{"formula": "RuCo2CuNiAl5", "sg": "Amm2", "xc": "HSE06", "ΔH_f [eV atom⁻¹]": -0.5}